Task: estimate the r2SCAN+U+rVV10 result for the (010) surface of K2CoCl4 (P21/c) (ending in Cl over KCl).
Answer: surface energy per unit area 0.31 J m-2

Task: estimate the DFT-r2SCAN result for a (001)-oriented LuPd<sub>2</sub>Si<sub>2</sub> surface (I4/mmm) (half a plane of Lu termination above Si).
Answer: surface energy per unit area 1.90 J m-2